formula, system, functional, remark, result
"interfacial indium impurity on silicon lattice sites, ZrSi(001) on Si(111)", 1.95×10¹⁴ cm⁻², r2SCAN, an idealized interface; this method failed its lab check, "electron barrier height 0.50 eV; φ_B,p 0.28 eV"
LiNbO3 (11-20) with a TiRu (100) overlayer, -, r2SCAN+rVV10, this method failed a lab check: work of separation, interfacial work of separation 3.03 J m-2
Cr (110) deposited on LiTaO3 (10−10) (lithium niobate structure), -, r2SCAN+rVV10, -, equilibrium interface separation d_eq 1.53 angstrom
Bi on the shared Ge/Si sublattice at the interface of NiSi0.5Ge0.5(010) with Si0.5Ge0.5(001), 1.62×10¹⁴ cm⁻², HSE06, an idealized interface; the same calculation in r2SCAN failed its lab check, "electron barrier height 0.52 eV; φ_B,p 0.40 eV"